DFT results

| crystal | space group | case | theory | remark | result |
|---|---|---|---|---|---|
| gas-phase electron-impact dissociative ionization e + InCl₃(AsH₃) → InCl₃⁺ + AsH₃ + 2e | - | - | PBE0-D3(BJ)//ωB97X-D3(BJ) | not checked against measurements | thermodynamic threshold energy at 0 K 11.44 eV |
| 4H-SiC (P63mc) with Ge on 1.56% of the C sites (7.6×10²⁰ cm⁻³) | - | periodic array of neutral dopants, site beside 4 Si (quasi-cubic), at the undoped r2SCAN lattice, site symmetry 3m, no spin-orbit coupling | HSE06 on r2SCAN geometries | not checked against measurements; another form is close in energy, and other methods may prefer it; the valence band edge is ill-defined | calculated mean energy of the Ge p level in the gap (above the valence band edge) 0.020 eV; calculated bottom of the Ge p level in the gap (above the valence band edge) -0.10 eV; calculated top of the Ge p level in the gap (above the valence band edge) 0.12 eV; electron occupancy of the Ge p-derived defect level in the gap 100 %; share on Ge of the Ge p level in the gap 26 % |
| aqueous [Ca(C2H6O7P2)(H2O)5] | - | capped trigonal prismatic, singlet, ligand bound by 2 phosphoryl O, protonated at alcohol O and phosphoryl O ×2; ligand, in any protonation state: 1-hydroxyethane-1,1-diphosphonate | ωB97M-V/SMD//B3LYP-D4 with no outer waters | - | ε_HOMO -9.408 eV; LUMO energy (may be a diffuse state) 0.457 eV; ΔE_solv (continuum model) -370.9 kJ/mol; total dipole moment 30.00 D |
| Ruddlesden-Popper Sr₄Ti₃O₁₀ with 2 La_Sr + 2 Al_Ti in a supercell of 2 formula units | - | most favorable arrangement found, C2 symmetry, no external stress | r2SCAN+rVV10 | not checked against measurements | average length of the bonds to strontium 2.684 angstrom; minimum Sr bond distance d_min 2.457 angstrom; Sr-site ECoN 9.8; maximum displacement of strontium atoms from their ideal sites 0.08 angstrom; average length of the bonds to lanthanum 2.683 angstrom; minimum La bond distance d_min 2.585 angstrom |
| gaseous Au(N2)⁻ | - | singlet, anion of: (dinitrogen)gold | ωB97X-D3(BJ) | - | E_ZPE 0.161 eV |
| TiF₄ adsorbed on the clean m-ZrO₂(1̄11) surface | - | molecularly adsorbed at 0.75 per nm² | ωB97M-V//r2SCAN+rVV10 | not checked against measurements | adsorption energy E_ads (negative = exothermic) -3.01 eV |
| a-In₂O₃ | - | In atom (bonded to 5 O; 2.82 Å from the defect) at interstitial H (charge -1; as a hydroxyl; nearest metals In at 2.6 Å, In at 2.7 Å, In at 2.8 Å, In at 2.9 Å and In at 3.0 Å) | r2SCAN meta-GGA | such values missed their lab check, which had only other elements; a learned potential made the glass; metals trap two of the electrons, and in HSE06 such forms are almost never as stable as charge +1; includes a lasting rearrangement of the glass | ¹¹⁵In C_Q 210 MHz; quadrupole asymmetry parameter η 0.38 |
| pristine iridium (111) substrate | - | Cl atom (bonded to Hf) of intact adsorbed HfCl4, adsorbate coverage of 0.98 per nm² | r2SCAN ΔSCF on r2SCAN+rVV10 geometries | not checked against measurements | initial-state term of ΔE_B(Cl 2p3/2) relative to Cl attached to Hf in HfCl₄ gas, after adding the work function Φ of the adsorbate-free surface -0.49 eV |
| sphalerite-type AlN with Zn and Zr occupying 12.5% and 12.5% of the cation sublattice, respectively | - | no applied stress, one SQS realization with cell contents Al₃₆Zn₆Zr₆N₄₈ | r2SCAN meta-GGA | not checked against measurements | total energy relative to the wurtzite structure 31.4 meV per formula unit |
| gas-phase reaction Pt(CH3)3Cp → Pt(CH3)Cp + C2H6 | - | - | CCSD(T)//PBE0-D3(BJ) | the same calculation in ωB97M-V missed its lab check on main-group barriers | enthalpy barrier at 298 K for one step 195.8 kJ/mol |
| HfO₂ (Pca2₁) | - | (111) film, +2% biaxial strain, single domain, axis 1 = long axis, axis 3 ∥ P (fluorite reference) | r2SCAN+rVV10 | - | clamped-ion term e33^(0) 0.61 C m⁻²; internal-strain term of e33 -2.02 C m⁻²; C33 at fixed internal atomic coordinates 437 GPa |
| breaking of the Ti-O bond by H₃PO₄(aq) in titanium silicate modeled as the cluster Ti(OH)₃-OSi(OH)₃ | - | 3 extra explicit H2O, [etchant] = 1 M, incoming ligand coordinates to the metal first | r2SCAN-D4/SMD//B3LYP-D4 | this method missed its lab check; the change with temperature is unreliable; the metal has fewer neighbors than in many solids, so may react far more easily than its film; the metal may hold too few waters; ωB97M-V's barriers on metals are below measured ones; forms with a further bridge, which can be much lower, were left out | log10 of the Eyring rate constant per bond (s⁻¹) at 80 °C and 1 M etchant 5.7; log10 of the Eyring rate constant per bond (s⁻¹) at 160 °C and 1 M etchant 7.1 |
| low-density amorphous structure of InGaZnO₄ at 4.75 grams per cubic centimetre | - | O atom (bonded to 3 In; 3.05 Å from the defect) at an O vacancy holding one H (charge +1; as H on metal; the missing O was bonded to 3 In; nearest metals In at 2.0 Å, In at 2.2 Å, In at 2.3 Å, Ga at 3.2 Å and Zn at 3.6 Å) | r2SCAN meta-GGA | not checked against measurements; a learned potential made the glass; without the cell's charged background, about 0.2 eV higher per unit of positive charge; with the core hole its sign may differ | initial-state O 1s core-level binding energy shift relative to the O average in the defect-free film -0.02 eV; initial-state ΔBE(O 1s) vs. the same atom without the defect 0.25 eV |
| pair of neutral Rb and Sr atoms in vacuum | - | lowest-lying state found, measured from the free-atom dissociation limit | scalar-relativistic LDA | not checked against measurements | interaction energy ΔE_int at 0.3 Å 8893.2 eV; interaction energy ΔE_int at 0.35 Å 5966.2 eV; interaction energy ΔE_int at 0.4 Å 4144.7 eV; interaction energy ΔE_int at 0.45 Å 3009.8 eV; interaction energy ΔE_int at 0.5 Å 2222.0 eV; interaction energy ΔE_int at 0.6 Å 1193.9 eV |
| aqueous cleavage of the Ga-N bond of Ga(OH)2(H2O)-NHGa(OH)2(H2O) (a cluster model of GaN) by oxalic acid | - | 3 extra explicit H2O, [etchant] = 1 M, incoming ligand coordinates to the metal first | PBE0-D3(BJ)/SMD//B3LYP-D4 | this method missed its lab check; in ωB97M-V/SMD it lies below a neighboring minimum, so is no barrier from that side; the vibrations don't confirm a saddle; includes the metal's uptake of water; the metal may hold too few waters; forms with a further bridge, which can be much lower, were left out | G_rel of the 1st TS (forming Ga–O bond, 25 °C, zero at separated reactants) -16.8 kJ/mol |
| gas-phase reaction CoCp2 + H2 → CoCpH + CpH | - | - | CCSD(T)//PBE0-D3(BJ) | not checked against measurements; a ground state's spin is unsure; a large T1 diagnostic | ΔrH(298 K) 214.9 kJ/mol |
| single Ru adatom on 3% biaxially tensile-strained Ta(110) | - | - | transition-state theory on r2SCAN+rVV10 | not checked against measurements | single-path hopping rate in the most favorable direction at 25 °C 0.98 s⁻¹; single-path hopping rate in the most favorable direction at 100 °C 270 s⁻¹; single-path hopping rate in the most favorable direction at 250 °C 170000 s⁻¹; single-path hopping rate in the most favorable direction at 400 °C 6e+06 s⁻¹ |
| an isolated pair of neutral Li and Mo atoms | - | lowest electronic state found, relative to the separate atoms | scalar-relativistic MP2 | not checked against measurements | interaction energy ΔE_int at 0.8 Å 66.69 eV; interaction energy ΔE_int at 0.9 Å 42.58 eV; interaction energy ΔE_int at 1 Å 27.35 eV; interaction energy ΔE_int at 1.1 Å 17.83 eV; interaction energy ΔE_int at 1.2 Å 11.99 eV; interaction energy ΔE_int at 1.3 Å 8.359 eV |
| gaseous WCl5(NHMe2) | - | - | PBE0-D3(BJ) | - | dipole moment μ 5.26 D; ε_HOMO -6.52 eV; calculated energy difference between the LUMO and the HOMO 2.37 eV; E_ZPE 271.8 kJ/mol; S⦵(298 K) 509 J/(mol K); ω of the strongest IR band (harmonic) 351 cm⁻¹ |
| amorphous SiO₂ surface model (OH coverage = 4.1 nm⁻²) | - | band of the bend of OH bonded to Si (mixed with the Si-O stretch of OH bonded to Si; motion of the slab's own bonds; the 2nd highest in wavenumber of 3 such; one mode per cell) at the reacting site before the step O-H* + SiMe3Cl → O-SiMe3* + HCl, A_cell = 1.5 nm² | rev-vdW-DF2 | such values missed their lab check in r2SCAN+rVV10; one small patch, and a learned potential made the glass | harmonic frequency 945 cm⁻¹ |
| polar dissociation of an isolated IrO₂(OH)₂ molecule to IrO(OH)₂⁺ and O⁻ by electron impact | - | - | CCSD(T)//ωB97X-D3(BJ) | not checked against measurements; some of this molecule's thresholds have a large triples correction | thermodynamic threshold energy at 0 K 11.00 eV |
| polar o-Hf₀.₅Zr₀.₅O₂ with 6.25% of the cations replaced by Ge | - | biaxially strained (+2%) (111) film, single Hf₁₅Zr₁₅Ge₂O₆₄ SQS, coherent polarization reversal by exchange of the polar and nonpolar spacer layers | HSE06 on r2SCAN+rVV10 geometries | not checked against measurements; may be too low, as this method's own top may lie elsewhere; another path to the same state is lower | ferroelectric switching energy barrier 1.9 meV per formula unit |
| the gas-phase abstraction Pt(acac)2 + OH → Pt(CH3C(O)CHC(CH2)O)(acac) + H2O | - | acac: acetylacetonate | PBE0-D3(BJ)//ωB97X-D3(BJ) | the same calculation in ωB97M-V missed its lab check on transition metals' reaction enthalpies | reaction enthalpy ΔH_r (298 K) -99.9 kJ/mol |
| trigonal NV₂ | P3̄1m | Ruᵢ diffusion | PBEsol on r2SCAN geometries | not checked against measurements | E_m in the (001) plane 1.92 eV; E_m (3D) 2.78 eV; solution energy at the highest saddle point, relative to bulk Ru 6.88 eV |
| interstitial Rb in a-SiN:H with 20 at.% H | - | in charge state +1, mean value across supercells | HSE06 on r2SCAN geometries | not checked against measurements; the glass is a bond-switching model; the guest binds to a flaw of the glass in some cells; a lower path may be missing | migration barrier over 10 Å from the lowest-energy site 2.55 eV |
| amorphous In-Ga-Zn oxide (In:Ga:Zn = 2:1:3) | - | O atom (bonded to 1 In and 3 Zn; 3.21 Å from the defect) at an O vacancy (charge 0; the missing O was bonded to 1 In, 1 Ga and 2 Zn; nearest metals Ga at 1.7 Å, In at 1.9 Å, Zn at 2.0 Å, Zn at 2.6 Å and Ga at 2.8 Å) | LAK on r2SCAN geometries | such values missed their lab check; a learned potential made the glass; it may ionize in a larger cell | oxygen-17 quadrupolar coupling C_Q -3.16 MHz |
| an extra Cu atom in amorphous HfSiO4 | - | charge +2, Fermi level at mid-gap, mean over cells' lowest sites | r2SCAN meta-GGA | not checked against measurements; a learned potential made the glass | formation energy with μ_Cu = E(bulk Cu) 1.86 eV; solution energy relative to a free copper atom -2.04 eV |
| monoclinic HfO₄Zr | Pc | O vacancy, O site, 2 Hf + 2 Zr neighbours at a mean 2.19 Å, net moment 1 μB at charge -1 and 0 μB at charge -2 | HSE06 hybrid DFT | - | configuration-coordinate difference ΔQ between the q = -1 and q = -2 equilibrium geometries 1.99 amu^½ Å; largest atom displacement on changing charge state, -1/-2 0.12 angstrom |
| gas-phase reaction AuMe3(PMe3) + HF → AuMe2F(PMe3) + CH4 | - | - | r2SCAN-D4//PBE0-D3(BJ) | not checked against measurements; the barrier from the reactants' complex may be much higher | enthalpy of activation, ΔH‡, at T = 298 K for a single step, with separated reactants as the zero of enthalpy 42.5 kJ/mol |
| tetragonal PbTiO₃ with an oxygen vacancy at a 180° domain wall on the (100) plane | - | epitaxially strained to SrTiO₃ (a and b fixed), charge state q = +2, defect at fractional coordinates (0, 0.5, 0.5) of the non-polar parent cell, one defect per 65 Å² of wall | r2SCAN on r2SCAN+rVV10 geometries | not checked against measurements; uncorrected for its images' field, which can attract the wall | defect–domain-wall binding energy (positive = attractive) 0.303 eV; absolute value of the defect energy difference between the two domains 0.001 eV |
| Si₂₇C₁₈O₄₅H₅₄ supercell representing low-k OSG (SiCOH) with 2 terminal methyls per 3 Si | - | one H2O molecule, at the transition state in the bottleneck of one simulation cell, centered 1.61 Å from the nearest atom of the unperturbed glass, shortest contact H···O 2.07 Å | r2SCAN+rVV10 | the glass is a bond-switching model; a lower path may be missing | net Bader charge on the molecule -0.01 e; greatest distance between bonded atoms of the molecule 0.971 angstrom; largest single-atom displacement of the glass network 1.06 angstrom; glass strain energy 0.16 eV |
| regular Ga–O bond near the interface between amorphous InGaZn₄O₇ and amorphous Al₂O₃ on top of it | - | 0.3 Å into the amorphous InGaZn4O7 from interface 1, total charge 0, reaction: Ga-O + H2 → Ga-H + H-O | HSE06 + transition-state theory with a kT/h prefactor | one path at one site in one model; an end point may not be fully relaxed; not checked against measurements | log10 k_f (k_f in s⁻¹, ZPE-corrected) at 125 °C 1.1; log10 k_f (k_f in s⁻¹, ZPE-corrected) at 400 °C 6.2 |